## reaction Ti(N(CH3)2)4* → Ti(N(CH3)2)3* + N(CH3)2* on Si-terminated TiSi(210) (axes b < c < a)
rev-vdW-DF2 results
remark: this method puts whole depositions too far uphill
reaction energy (each species adsorbed separately): -0.96 eV

## hydroxylated α-Al<sub>2</sub>O<sub>3</sub>(0001) (15.3 bridging OH/nm²), C atom (in C8H11O2Si; bonded to 2 C and Si) of the adsorbed product of the step O-H* + SiPh(OMe)3 → O-SiPh(OMe)2* + MeOH, surface concentration Γ = 0.73 nm⁻²
PBEsol ΔSCF on r2SCAN+rVV10 geometries results
remark: its lab check passed, but had no case like this; the product may have lower forms
core-level C 1s binding energy (from the vacuum level of the adsorbate-free surface, calibrated to one measured line): 288.94 eV

## the gas-phase dissociation WHCl2 → WHCl + Cl
PBE0-D3(BJ)//ωB97X-D3(BJ) results
remark: not checked against measurements
bond dissociation energy at 0 K: 4.48 eV

## Mo3Si (space group Pm-3n), free-standing 0.42 nm diameter [111] nanowire, 8 atoms per repeat, as Mo6Si2
RPBE on rescaled r2SCAN geometries results
remark: not checked against measurements; partly reconstructed from the ideal cut
excess energy over the bulk crystal (0 K): 2.092 eV/atom
excess energy per nominal surface area (0 K): 2.37 J/m²

## isolated neutral Ar–Ar atom pair, ΔE = E<sub>pair</sub> − ΣE_atom, lowest electronic state identified
scalar-relativistic PBE0 results
remark: the same calculation in r2SCAN missed its lab check on noble gases' repulsion below 80 eV
interaction energy (0.45 Å apart): 1031.9 eV
interaction energy (0.5 Å apart): 781.9 eV
interaction energy (0.6 Å apart): 483.1 eV
interaction energy (0.7 Å apart): 321.7 eV
interaction energy (0.8 Å apart): 215.7 eV
interaction energy (0.9 Å apart): 142.6 eV

## BiRe2O6 (space group C2/c), r2SCAN structure, axes b < c < a
r2SCAN with spin–orbit coupling + Boltzmann transport with a constant relaxation time results
remark: the same calculation in r2SCAN missed its lab check on Hall coefficients for a constant mean free path; so anisotropic that a polycrystal's value can lie far from the mean
ordinary weak-field Hall coefficient at 295 K (negative if electron-like) (averaged over directions): -2.77 ×10⁻¹⁰ m³/C

## isolated Ta atom on suspended single-layer h-BN containing a V_B, strained 6% biaxially in tension
rev-vdW-DF2 on r2SCAN+rVV10 geometries results
remark: not checked against measurements
barrier to pass through the sheet from where it lands: 0.05 eV

## hexagonal La<sub>2</sub>O<sub>3</sub> (space group P-3m1), H interstitial adjacent to a H interstitial, charge +2, at a 4-fold site of O, C1 but nearly Cs symmetry, local vibrational mode: the 4th highest of 6, a bend or wag of H across its bond to O
DFT-r2SCAN results
isotope shift of the harmonic wavenumber (D in place of H at both of the defect's H): -338.0 cm-1
harmonic H/D wavenumber ratio (D in place of H at both of the defect's H): 1.405

## CH2CHCHN(CH2)CH2 adsorbed on Si-terminated NiSi2(111)
rev-vdW-DF2 results
remark: this method missed its lab check
formation energy (against CH4(g), NH3(g) and H2(g)): 4.94 eV

## amorphous Ga<sub>2</sub>O<sub>3</sub> network, one H2 molecule
r2SCAN on r2SCAN+rVV10 geometries results
remark: not checked against measurements; a learned potential made the glass; for the intact gas, which may also react with the glass; in some cells a lower site may be missing
solution energy at the lowest site (from the free gas, negative if bound, median over 5 cells): 0.19 eV

## Si<sub>4</sub>O<sub>5</sub>N<sub>2</sub> on Si(001), Si dangling bond (backed by three Si, a model of the Pb1 centre) near the interface, 1.0 Å into the Si from interface 2, total charge -1, reaction: Si-H → bare Si + H in a nearby bond
HISS results
remark: one path at one site in one model; the products have a lower arrangement; a carrier stays in the bands, so the reacting atoms have another charge; the same calculation in HSE06 missed its lab check
reverse barrier: 0.46 eV
reaction energy (final less initial state): 2.29 eV

## non-polar orthorhombic (Pbcn) HfO2 with In on 3.12% of the cation sites and Ta on 3.12% of the cation sites, stress-free, one quasi-random Hf30InTaO64 cell
r2SCAN+rVV10 results
volume per cation site: 36.42 Å³

## diamond cubic Si, C interstitial adjacent to a F interstitial, charge 0, spin 1/2, about Cs symmetry, nucleus: F with 1 Si at 1.66 Å, part of the defect, 2.7 Å from the atom with the most spin
PBEsol on HSE06 geometries results
remark: sensitive to the k-mesh
net spin on the atom (in its Voronoi cell): 0.000 electrons

## the gas-phase reaction AlCl(OH)2 → AlCl(OH) + OH
ωB97M-V//PBE0-D3(BJ) results
remark: not checked against measurements
bond dissociation enthalpy at 298 K: 537.4 kJ/mol
Gibbs energy of reaction at 298 K and 1 bar: 491 kJ/mol
Gibbs energy of reaction at 500 K and 1 bar: 459 kJ/mol
Gibbs energy of reaction at 700 K and 1 bar: 428 kJ/mol

## Cu (space group Fm-3m), Al-C pair (Al on Cu's site and interstitial C), 108 atoms in the defect-free supercell
DFT-r2SCAN results
Al-C distance (in the most stable configuration found): 4.04 Å

## an isolated pair of neutral Cr and Pb atoms, lowest electronic state found, spin-unrestricted
scalar-relativistic MP2 results
remark: unlike r2SCAN's
net number of unpaired spins (1.2 Å apart): 0.00
net number of unpaired spins (1.3 Å apart): 0.00
net number of unpaired spins (1.4 Å apart): 0.00
net number of unpaired spins (2.2 Å apart): 8
net number of unpaired spins (2.4 Å apart): 8

## S adatom on freestanding monolayer 2H-WS<sub>2</sub> under 2% biaxial tensile strain
rev-vdW-DF2 results
remark: not checked against measurements
formation energy when neutral (from α-S): 1.16 eV
formation energy when neutral (W-rich): 2.39 eV
formation energy when neutral (S-rich): 1.16 eV

## cubic SrTiO<sub>3</sub> (space group Pm-3m), W incorporated on the Sr sublattice
DD-RSH-CAM results
remark: this charge state isn't settled
distance from the W atom to its nearest neighbour, O (charge +4): 1.71 Å
displacement of the W atom from the lattice site (charge +4): 0.77 Å
distance from the W atom to its nearest neighbour, O (charge +2): 1.97 Å
displacement of the W atom from the lattice site (charge +2): 0.94 Å

## the gas-phase dissociative electron attachment e⁻ + CrCl3 → CrCl2 + Cl⁻
CCSD(T)//ωB97X-D3(BJ) results
remark: not checked against measurements; some of this molecule's thresholds have a large triples correction
thermochemical threshold energy at 0 K: -0.59 eV

## bare Mo(110), reaction SiMe3Cl → SiC3H9* + Cl* (SiMe3Cl = chlorotrimethylsilane), 1.12 nm² cell, gas at 10 Pa
transition-state theory on optB88-vdW//r2SCAN+rVV10 results
remark: r2SCAN+rVV10 missed its lab check on sticking probabilities; with estimated vibrations
log10 of the rate constant of the reaction from the adsorbed state in s⁻¹ (250 °C): 8.0

## alpha-quartz SiO<sub>2</sub>, S incorporated on the O sublattice adjacent to a native O interstitial, charge 0, atom: O with 1 Si at 1.63 Å and 1 S at 1.69 Å, 1.7 Å from the defect
PBEsol ΔSCF on r2SCAN geometries results
remark: such values missed their lab check
core-level O 1s binding-energy shift (relative to the perfect crystal): -0.07 eV

## vacant O site near the boundary between non-crystalline ZrO<sub>2</sub> and non-crystalline Al<sub>2</sub>O<sub>3</sub>, at a depth of 1.8 Å in amorphous ZrO<sub>2</sub> from interface 1, 4-fold coordinated by Zr
DFT-HSE06 results
remark: one site in one model
net spin moment (charge state +1): 1 μB
shortest distance across the vacancy, Zr-Zr (charge state +1): 3.24 Å
largest Hirshfeld spin of one atom, on Zr (charge state +1): 0.56 μB

## B-Ta<sub>2</sub>O<sub>5</sub>, Cr interstitial, Δμ<sub>i</sub> = 0 for all elements, relative to the elemental phases
r2SCAN with HSE06 band edges results
remark: a lower state may be missing; not checked against measurements
formation energy with Fermi level in mid gap: -3.64 eV
most stable charge with Fermi level in mid gap: 3 e

## zinc-blende InP (space group F-43m), Pd on In's site, with the pure elements as reservoirs
rev-vdW-DF2 with HSE06 band edges results
remark: not checked against measurements
formation energy with Fermi level in mid gap: 1.58 eV
most stable charge with Fermi level in mid gap: 0.00 e

## InGaZnO4 (space group P2/m), Cr on Ga's site, Ga and Zn ordered in rows, charge +1, spin 1, about Cs symmetry, nucleus: Ga with 4 O at 1.87 to 1.88 Å, 3.18 Å from the atom with the most spin
PBEsol on HSE06 geometries results
remark: the isotropic part lacks core polarization
isotropic ⁶⁹Ga hyperfine coupling a: 42.3 MHz
axial ⁶⁹Ga hyperfine coupling b (A∥ = a + 2b): 1.40 MHz

## gaseous Mg(NH2)(NEtMe)⁺, doublet, cation of: amido(ethylmethylamido)magnesium
ωB97X-D3(BJ) results
Hirshfeld charge on the Mg atom: 0.76 e
Hirshfeld charge on the amido ligand: -0.29 e
Hirshfeld charge on the ethylmethylamido ligand: 0.53 e
Hirshfeld spin population on the Mg atom: 0.03
Hirshfeld spin population on the amido ligand: 0.01
Hirshfeld spin population on the ethylmethylamido ligand: 0.97

## NiSi (space group Pnma), interstitial N, under 1 bar of N2, if no compound forms
r2SCAN+rVV10 on rescaled r2SCAN geometries results
remark: not checked against measurements
log10 of the solubility in N atoms per host atom (100 °C): -28.9
log10 of the solubility in N atoms per host atom (400 °C): -18.2
log10 of the solubility in N atoms per host atom (800 °C): -13.2

## amorphous In-Ga-Zn oxide (In:Ga:Zn = 1:1:4), O atom (of a hydroxyl; neighbours Ga at 1.99 Å (which has 5 O), Zn at 2.01 Å (4 O), Zn at 2.18 Å (5 O); H at 0.979 Å; 0.98 Å from the defect) at interstitial H (charge +1; as a hydroxyl; nearest metals Zn at 2.4 Å, Ga at 2.5 Å, Zn at 2.7 Å, Zn at 2.7 Å and Zn at 2.7 Å), 1 eV broadening, energy scale calibrated to ZnO's measured peak
r2SCAN with a full core hole results
remark: such values missed their lab check; a learned potential made the glass; includes a lasting rearrangement of the glass
onset of the O K-edge absorption (where the cross-section reaches 0.25 Mb): 533.72 eV
centroid of the O K-edge absorption (over 528 to 548 eV): 539.84 eV
peak energy of the O K-edge absorption (1st of 2 peaks): 536.0 eV
peak energy of the O K-edge absorption (2nd of 2 peaks): 539.3 eV

## YCoGe<sub>2</sub> (space group Cmcm), structure optimized with r2SCAN, axes chosen so that b > a > c
DFT-r2SCAN results
product ρλ of resistivity and mean free path (constant mean free path, along a): 11.6 ×10⁻¹⁶ Ω m²
product ρλ of resistivity and mean free path (constant mean free path, along b): 36.3 ×10⁻¹⁶ Ω m²
product ρλ of resistivity and mean free path (constant mean free path, along c): 9.30 ×10⁻¹⁶ Ω m²
product ρλ of resistivity and mean free path (constant mean free path, from the conductivity's mean over directions): 13.5 ×10⁻¹⁶ Ω m²

## zinc-blende SiGe (space group F-43m), interstitial Si, an ordered alloy, charge +1, spin 1/2, about C1 symmetry, nucleus: Si with 1 Si at 2.34 Å and 3 Ge at 2.40 to 2.41 Å, 3.39 Å from the atom with the most spin
DD-PBE0 on HSE06 geometries results
remark: this charge is never the stable one; sensitive to the k-mesh; the isotropic part lacks core polarization
isotropic ²⁹Si hyperfine coupling a: -28.7 MHz
axial ²⁹Si hyperfine coupling b (A∥ = a + 2b): -1.27 MHz

## gaseous W(C2Me2)(CO)4, name: (2-butyne)tetracarbonyltungsten
binary-encounter-Bethe (BEB) theory on Hartree-Fock orbitals with an ωB97M-V threshold results
remark: not checked against measurements; Hartree-Fock's electronic state may differ from DFT's
peak total electron-impact ionization cross section: 24.4 Å²
electron energy at the peak of the ionization cross section: 82 eV

## wurtzite AlN co-doped with Zn (16.7% of cation sites) and Ti (16.7% of cation sites), zero stress, one Al<sub>32</sub>Zn<sub>8</sub>Ti<sub>8</sub>N<sub>48</sub> special quasirandom structure (SQS), single-domain
DFT-PBEsol results
remark: not checked against measurements
piezoelectric constant e33: 1.70 C/m²
piezoelectric constant e31: -0.58 C/m²
piezoelectric constant e15: -0.26 C/m²
piezoelectric constant e31,f of a clamped film: -1.33 C/m²